First-principles data

With r2SCAN+rVV10, we obtain for the reaction Ru(EtCp)2 → C14H17Ru* + H* (by C-H scission; Ru(EtCp)2 = bis(ethylcyclopentadienyl)ruthenium) on Ru(0001) with 1 ML of H in fcc hollow sites (1.01 nm² supercell) a q_Bader of the reacting Ru atom at the transition state of 0.35 e, a q_Bader of the reacting C atom at the transition state of -0.24 e and a q_Bader of the reacting H atom at the transition state of 0.03 e.